At the PBEsol level, Li2Sc2STe3 (space group C2) shows a hole mass (harmonic mean over directions) of 2.003 m_e, a shear modulus (Hill average) of 6.08 GPa, a Young's modulus (Hill average) of 16.98 GPa, a Poisson's ratio (Hill average) of 0.397 and a longitudinal speed of sound in a polycrystal of 3.136 km/s.

At the PET-OMAD-S (machine-learned potential) level, TiSi3O8 (space group Cmmm) shows a shear modulus (Hill average) of 172.7 GPa, a Young's modulus (Hill average) of 426.1 GPa, a Poisson's ratio (Hill average) of 0.234, a longitudinal speed of sound in a polycrystal of 10.81 km/s, a transverse speed of sound in a polycrystal of 6.375 km/s and an elastic Debye temperature of 1032 K.

At the PBEsol level, K3ZnF6 (space group P-1) (-1.5% (001) biaxial strain) shows an energy relative to the unstrained cell of 0.742 meV/atom and a mean in-plane stress, positive in tension of -0.490 GPa.

At the HSE06 level, Si5Ge (space group P21) (remark: doubtful: it includes the strain energy of another functional's geometry) shows an energy of mixing from Ge and Si in the P43212 structure of 17.01 meV/atom.

At the PBEsol level, HfTiN2 (space group Pmma) (on the lattice of HfMoN2) shows a calculated band gap of 0.0 eV.

According to MS0, Mg2Pb2SnS5 (space group R3m) (remark: doubtful: it includes the strain energy of another functional's geometry) has an energy of formation of -0.8 eV/atom.

According to r2SCAN, Ti2ZnN (space group R-3m) has an energy of formation of -1.1 eV/atom.

According to HSE06, HfV2C2 (space group Immm) has a density of states within about 0.4 eV of the Fermi level of 0.270 states/eV per atom.

According to r2SCAN-L, Sr2CoO2Cl2 (space group I4/mmm) has a density of states within about 0.2 eV of the Fermi level of 0.149 states/eV per atom, a spin polarisation near the Fermi level of -48.37 % and a largest spin moment on one atom of 2.231 μB.

According to PBEsol, ordered Ge0.5Si0.5S2 (space group I-4) has a static permittivity of 9.

At the PBEsol level, Ga2Al3P2N3 (space group R3m) shows an elastic constant C33 of 285.1 GPa, an elastic constant C44 of 55.54 GPa, a Poisson's ratio (Hill average) of 0.290, a Vickers hardness (empirical estimate) of 9.064 GPa, a longitudinal speed of sound in a polycrystal of 7.336 km/s and a transverse speed of sound in a polycrystal of 3.988 km/s.

When unstrained SiC (cubic, F-43m) is measured, the smallest direct gap is 6.0 eV (300 K). At the EV93 level, 27R-SiC (space group R3m) (uniaxially strained by +2% along [0001]) shows a calculated smallest direct gap of 3.344 eV.

At the r2SCAN level, Y3CuZn3Si2 (space group P-62m) shows a density of states within about 0.2 eV of the Fermi level of 0.247 states/eV per atom.

At the PBEsol+DMFT level, Pd4Ni (space group Immm) (on the lattice of Rh4Ni) shows a largest lasting moment of a d shell in the paramagnet of 0.664 μB, a largest instantaneous moment of a d shell of 1.055 μB and a mass enhancement of the quasiparticles of 1.640.

According to r2SCAN, TiSe (space group P-6m2) (remark: without LO-TO splitting) has a top optical phonon of 286 cm-1.

At the rVV10 level, CoPS4 (space group C2/m) (remark: doubtful) shows a mean electron mass of 2.52 m_e.

According to PBEsol, BaB2ZrO6 (space group R-3) (remark: without LO-TO splitting) has a top optical phonon of 1240 cm-1.

According to HSE12s, HgSbP (space group Cm) has a calculated band gap of 0.0 eV.

At the PBEsol level, LiCdInSe3 (space group Cm) (-1.2% (001) biaxial strain) (remark: doubtful) shows a mean electronic relative permittivity of 6.647 and a long-wavelength refractive index (mean over directions) of 2.578.

At the PBEsol level, Ti4GePN2 (space group P-6m2) shows a lowest optical phonon at the zone centre (negative if imaginary) of 116.0 cm⁻¹, a resistivity from phonons at 300 K (in the basal plane) of 15.65 μΩ cm, a resistivity from phonons at 300 K (along c) of 43.08 μΩ cm, an electron-phonon coupling constant λ of 0.295 and an electrons' mean free path at 300 K of 8.050 nm.

According to LAK, RbCdYBrCl5 (space group P1) (remark: doubtful: it includes the strain energy of another functional's geometry) has an energy of mixing from RbCdYBr6 and RbCdYCl6 in the P312 structure of -1.477 meV/atom.

According to optPBE-vdW, Cu2HgPbSe4 (space group I-42m) has a volume of 27 Å³/atom.

At the HSE06 level, Cr3WSb8 (space group P422) shows a calculated band gap of 0.0 eV.

At the LDA level, L12 Ni3Ge (remark: without LO-TO splitting) shows a top optical phonon of 305 cm-1.